PBE+U run on H2CdTiO4 (Pm) finished: electron effective mass = 1.29 m₀
LDA run on wurtzite CdS (P63mc) finished: electron effective mass = 0.11 m₀; vs lab value: electron mass = 0.2 m_e (at Γ)
AM05 run on Y2Cl3 (C2/m) (remark: doubtful) finished: electron effective mass = 1.47 m₀
PBE run on YInGeSiO7 (P1), (001) in-plane biaxial strain of +2% finished: electron effective mass = 0.40 m₀